1. GaBiI [P-3m1]: PBEsol+D3(BJ) (remark: doubtful) density of electronic states g(E) within roughly 0.2 eV on either side of the Fermi level 0.395 states/eV per atom
2. Ti6Co3Al7 [No. 25], at a pressure of 15 GPa: DFT (PBEsol) density of electronic states g(E) within roughly 0.4 eV on either side of the Fermi level 0.842 states/eV per atom, max. atomic spin moment m_s 0.001 Bohr magnetons
3. Bi3AsO7 [No. 2]: HSE06@PBE calculated band gap 3.21 eV
4. ZrPtSn [No. 216]: DFT (PBE) bulk modulus B 134 GPa